Compound  Symmetry  System  Method  Remark  Indium-115 quadrupole coupling constant eQV_zz/h [MHz]  EFG asymmetry parameter η  Voronoi spin population of the atom [electrons]  Site-projected net spin of s character (PAW sphere) [electrons]  Local p-channel spin population (PAW-sphere projection) [electrons]  d-orbital spin population in the atom's PAW sphere [electrons]
bixbyite In2O3  Ia-3  C on O's site next to F on O's site, charge 0, spin 1/2, about C1 symmetry, nucleus: In with 5 O at 2.18 to 2.21 Å and 1 C at 2.33 Å, 2.33 Å from the atom with the most spin  DFT-HSE06  this charge is never the stable one  157  0.28  0.057  0.016  0.027  0.015